Simulation summary

gaseous AgBr, name: silver monobromide
functional: CCSD(T)//ωB97X-D3(BJ)
adiabatic electron affinity: 1.58 eV

gaseous Nb(tBu)F3, name: (tert-butyl)trifluoroniobium
functional: ωB97M-V//ωB97X-D3(BJ)
remark: not checked against measurements; a ground state's spin is unsure
adiabatic electron affinity: 0.99 eV